Mg2SrSb2 (P-3m1), ion: Mg, by: vacancy, directions: 1 by a search for hops corrected in HSE06 (with a learned potential, which alone relaxed some or all structures) => migration barrier for Mg by vacancies along the easiest path, by HSE06 0.65 eV